First-principles data

DFT (PBEsol) run on PbCdSnS₃ in P3m1, (0001) plane strained biaxially by +1.5% (remark: without LO-TO splitting) finished: highest Γ-point phonon frequency = 236 1/cm
PET-OMAD-S (machine-learned potential) run on GeSi₅C₂ in Amm2, constrained to the SnSi₅C₂ lattice (remark: without LO-TO splitting) finished: highest Γ-point phonon frequency = 723 1/cm